We ran DFT (r2SCAN) on Cu₂ZnTiTe₄ [P3₁] (temperature: 900, doping: 19) and found that its Nv*K* for 10¹⁹ electrons/cm³ at T = 900 K is 0.2, its best-to-worst-axis S²σ ratio at 900 K, at the electron concentration that maximises the best-axis S²σ is 1.4, its p-type complexity factor Nv*K* at 900 K and p = 10¹⁹ cm⁻³ is 0.7 and its peak σS² along the most favourable axis relative to σS² along the least favourable axis at equal p-type doping (900 K) is 2.4.